[DD-PBE0 on HSE06 geometries] 4H-CSi in P6₃mc, no. 186, Ti_Si–Cl_C pair, 4H polytype, charge +2, spin 1/2, on the quasi-cubic site of C and the quasi-cubic site of Si, about Cs symmetry, nucleus: Si with 3 C at 1.82 to 1.83 Å and 1 Cl at 2.28 Å, 3.9 Å from the atom with the most spin, mean of 2 alike: net spin on the atom (in its Voronoi cell) = 0.010 electrons